First-principles data

Within r²SCAN+rVV10, K$_{2}$YbMgBi$_{2}$ (P-4m2, tetragonal) is found to have a vibrational free energy (50 K) of 17 meV/atom, a vibrational free energy (100 K) of 8 meV/atom, a vibrational free energy (200 K) of -23 meV/atom, a vibrational free energy (298 K) of -66 meV/atom, a vibrational free energy (600 K) of -243 meV/atom and a vibrational free energy (1000 K) of -538 meV/atom. Within r²SCAN+U, Zn2Mn(PO4)2 (P21/c) is found to have a vibrational free energy (50 K) of 84 meV/atom, a vibrational free energy (100 K) of 82 meV/atom, a vibrational free energy (200 K) of 73 meV/atom, a vibrational free energy (298 K) of 57 meV/atom, a vibrational free energy (600 K) of -25 meV/atom and a vibrational free energy (1000 K) of -186 meV/atom. Ba$_{4}$Ga$_{2}$O$_{7}$ (P2$_{1}$/c, monoclinic) was studied in r2SCAN, where its vibrational free energy (50 K) equals 47 meV/atom, its vibrational free energy (100 K) equals 43 meV/atom, its vibrational free energy (200 K) equals 27 meV/atom, its vibrational free energy (298 K) equals 1 meV/atom, its vibrational free energy (600 K) equals -118 meV/atom and its vibrational free energy (1000 K) equals -333 meV/atom. Ag$_{7}$NiF$_{12}$ (R-3, rhombohedral) was studied in r²SCAN+U, where its vibrational free energy (50 K) equals 33 meV/atom, its vibrational free energy (100 K) equals 28 meV/atom, its vibrational free energy (200 K) equals 6 meV/atom, its vibrational free energy (298 K) equals -26 meV/atom, its vibrational free energy (600 K) equals -165 meV/atom and its vibrational free energy (1000 K) equals -409 meV/atom. TiVO$_{4}$ (C2/m, monoclinic) was studied in r²SCAN+U, where its vibrational free energy (50 K) equals 75 meV/atom, its vibrational free energy (100 K) equals 74 meV/atom, its vibrational free energy (200 K) equals 67 meV/atom, its vibrational free energy (298 K) equals 54 meV/atom, its vibrational free energy (600 K) equals -21 meV/atom and its vibrational free energy (1000 K) equals -175 meV/atom. rock-salt tantalum carbide (Fm-3m, cubic) was studied in r2SCAN, where its vibrational free energy (50 K) equals 69 meV/atom, its vibrational free energy (100 K) equals 67 meV/atom, its vibrational free energy (200 K) equals 55 meV/atom, its vibrational free energy (298 K) equals 37 meV/atom, its vibrational free energy (600 K) equals -54 meV/atom and its vibrational free energy (1000 K) equals -230 meV/atom. Within r2SCAN, gittinsite (CaZrSi$_{2}$O$_{7}$) is found to have a vibrational free energy (50 K) of 86 meV/atom, a vibrational free energy (100 K) of 85 meV/atom, a vibrational free energy (200 K) of 77 meV/atom, a vibrational free energy (298 K) of 64 meV/atom, a vibrational free energy (600 K) of -9 meV/atom and a vibrational free energy (1000 K) of -159 meV/atom. NiHfF6 (R-3) was studied in r²SCAN+U, where its vibrational free energy (50 K) equals 51 meV/atom, its vibrational free energy (100 K) equals 49 meV/atom, its vibrational free energy (200 K) equals 35 meV/atom, its vibrational free energy (298 K) equals 14 meV/atom, its vibrational free energy (600 K) equals -93 meV/atom and its vibrational free energy (1000 K) equals -291 meV/atom. ZnNiScO4 (C2/c) was studied in r²SCAN+U, where its vibrational free energy (50 K) equals 67 meV/atom, its vibrational free energy (100 K) equals 66 meV/atom, its vibrational free energy (200 K) equals 59 meV/atom, its vibrational free energy (298 K) equals 44 meV/atom, its vibrational free energy (600 K) equals -36 meV/atom and its vibrational free energy (1000 K) equals -199 meV/atom. Ca3Sc2(SeO3)6 (R-3c) was studied in r2SCAN, where its vibrational free energy (50 K) equals 66 meV/atom, its vibrational free energy (100 K) equals 64 meV/atom, its vibrational free energy (200 K) equals 53 meV/atom, its vibrational free energy (298 K) equals 35 meV/atom, its vibrational free energy (600 K) equals -57 meV/atom and its vibrational free energy (1000 K) equals -234 meV/atom. Within r2SCAN, MnGaB (Cmmm, orthorhombic) is found to have a vibrational free energy (50 K) of 60 meV/atom, a vibrational free energy (100 K) of 58 meV/atom, a vibrational free energy (200 K) of 47 meV/atom, a vibrational free energy (298 K) of 27 meV/atom, a vibrational free energy (600 K) of -70 meV/atom and a vibrational free energy (1000 K) of -255 meV/atom. Rb$_{2}$AgVSe$_{4}$ (Fddd, orthorhombic) was studied in r²SCAN+rVV10, where its vibrational free energy (50 K) equals 23 meV/atom, its vibrational free energy (100 K) equals 15 meV/atom, its vibrational free energy (200 K) equals -14 meV/atom, its vibrational free energy (298 K) equals -54 meV/atom, its vibrational free energy (600 K) equals -219 meV/atom and its vibrational free energy (1000 K) equals -499 meV/atom. Within r2SCAN, BiInTeO$_{6}$ (P-31c, trigonal) is found to have a vibrational free energy (50 K) of 63 meV/atom, a vibrational free energy (100 K) of 61 meV/atom, a vibrational free energy (200 K) of 50 meV/atom, a vibrational free energy (298 K) of 32 meV/atom, a vibrational free energy (600 K) of -62 meV/atom and a vibrational free energy (1000 K) of -241 meV/atom. BaZrSi$_{2}$O$_{7}$ (P2$_{1}$/c, monoclinic) was studied in r2SCAN, where its vibrational free energy (50 K) equals 82 meV/atom, its vibrational free energy (100 K) equals 81 meV/atom, its vibrational free energy (200 K) equals 72 meV/atom, its vibrational free energy (298 K) equals 57 meV/atom, its vibrational free energy (600 K) equals -23 meV/atom and its vibrational free energy (1000 K) equals -181 meV/atom. alpha-indium iodate was studied in r2SCAN, where its vibrational free energy (50 K) equals 63 meV/atom, its vibrational free energy (100 K) equals 60 meV/atom, its vibrational free energy (200 K) equals 46 meV/atom, its vibrational free energy (298 K) equals 24 meV/atom, its vibrational free energy (600 K) equals -79 meV/atom and its vibrational free energy (1000 K) equals -271 meV/atom. La$_{2}$OSeF$_{2}$ (P6$_{3}$/m, hexagonal) was studied in r2SCAN, where its vibrational free energy (50 K) equals 39 meV/atom, its vibrational free energy (100 K) equals 36 meV/atom, its vibrational free energy (200 K) equals 20 meV/atom, its vibrational free energy (298 K) equals -5 meV/atom, its vibrational free energy (600 K) equals -125 meV/atom and its vibrational free energy (1000 K) equals -343 meV/atom.